Q: What does DD-PBE0 on HSE06 geometries give for Ge on N's site in wurtzite GaN (P63mc) (charge +2, spin 3/2, about C3v symmetry, nucleus: Ga with 3 N at 1.90 Å and 1 Ge at 2.39 Å, 2.39 Å from the atom with the most spin, mean of 3 alike)?
A: The quadrupole coupling eQVzz/h of ⁶⁹Ga is 53.2 MHz and the net spin on the atom (in its Voronoi cell) is 0.136 electrons.